Calculated properties

We ran HSE06@PBE on a two-dimensional crystal of monoclinic SnPtS2Se2 in No. 6 (1 layer) (remark: doubtful) and found that its E_vac − E_CBM is 4.3 eV.
When a two-dimensional crystal of rhombohedral InGaS2 in No. 160 (4 layers) is calculated with HSE06@PBE (remark: doubtful), the E_vac − E_CBM is 5.2 eV.
We ran HSE on the (0001) surface of Rh2O3 in R-3c (7.0 Å film) (remark: doubtful: the step to a band edge, which was taken from another method's bands, may not hold here) and found that its E_vac − E_CBM is 4.3 eV.
We ran rev-vdW-DF2 on a two-dimensional crystal of tetragonal GeO in No. 129 (2 layers) and found that its E_vac − E_CBM is 3.7 eV.
We ran GGA-PBEsol on the (100) surface of HfO2 in Pca21 (7.8 Å film) and found that its E_vac − E_CBM is 3.2 eV. Experiment gives HfO2 (phase not stated) an electron affinity of 2.5 eV.
When orthorhombic HfZrO4(010) surface in No. 59 (5.4 Å film) is calculated with HSE06@PBE, the E_vac − E_CBM is 1.5 eV.
We ran r²SCAN on the (11-20) surface of RbO3Br in R3m (12.3 Å film) and found that its E_vac − E_CBM is 2.3 eV.
When monoclinic Cd2HgS2Se(010) surface in No. 8 (4.1 Å film) is calculated with GGA-PBE, the E_vac − E_CBM is 3.8 eV.
When a two-dimensional crystal of rhombohedral CdP2SnS6 in No. 148 (2 layers) is calculated with HSE06@PBE, the E_vac − E_CBM is 3.7 eV.
When B2 KCl(110) surface (13.6 Å film) is calculated with GGA-PBE, the E_vac − E_CBM is 1.3 eV. Experiment gives KCl (Fm-3m) an electron affinity of 0.4 eV.
We ran r²SCAN+rVV10 on the (010) surface of CoP2 in P21/c (11.1 Å film) and found that its E_vac − E_CBM is 5.2 eV.
When InGaO3 II(10-10) surface (8.6 Å film) is calculated with HSE06@PBE, the E_vac − E_CBM is 4.5 eV.